First-principles data

When neutral V_Mg in rutile magnesium fluoride [P4_2/mnm] (Mg-rich chemical potentials, 24 atoms per supercell, biaxial ε∥ = -2.4% in (001)) is calculated with PBE+D3 (remark: doubtful: it includes the strain energy of another functional's geometry), the E_f is 13.00 eV.